First-principles data

* product complex of WF6 + CH3C(O)OH → W(CH3C(O)O)F5 + HF (gas-phase protolysis), 2S+1 = 1: ωB97M-V//ωB97X-D3(BJ) (remark: not checked against measurements) 298 K enthalpy referenced to the isolated reactants 17.2 kJ/mol
* amorphous indium gallium zinc oxide with an atomic ratio of In:Ga:Zn = 3:1:1, Ga atom (bonded to 4 O; 3.05 Å from the defect) at interstitial H (charge -1; as H on metal; nearest metals Zn at 1.6 Å, In at 2.0 Å, In at 2.7 Å, Ga at 3.1 Å and In at 3.4 Å): HSE06 on r²SCAN geometries (remark: such values missed their lab check; a learned potential made the glass; usually not the lowest form at this charge) quadrupole interaction constant C_Q of the ⁷¹Ga nucleus 23.6 MHz
* oxygen vacancy near the interface between amorphous Al2O3 and ZnO(11-20), 0.5 Å into the amorphous Al2O3 from interface 1, at a site bonded to 2 Al + 1 Zn, Fermi level at the VBM of ZnO, against O2 molecules: HISS (remark: one site in one model; not checked against measurements) defect formation energy in charge state 0 6.27 eV
* bare Cu(111) surface, one impact of a neutral 50 eV Ar atom, θi = 55° from the normal, impact parameters b1 = 1.26 Å and b2 = 0.38 Å (both top-layer Cu), Ts = 0 K, depth = 0 at the topmost host atom, negative above: r²SCAN molecular dynamics (remark: one trajectory, not a mean) instantaneous depth of the bombarding particle 26.1 fs into the trajectory -1.63 Å, instantaneous depth of the bombarding particle 30.7 fs into the trajectory -1.36 Å, instantaneous depth of the bombarding particle 41.4 fs into the trajectory -1.23 Å, instantaneous depth of the bombarding particle 56.2 fs into the trajectory -2.12 Å, instantaneous depth of the bombarding particle 71.5 fs into the trajectory -3.24 Å, instantaneous depth of the bombarding particle 86.8 fs into the trajectory -4.37 Å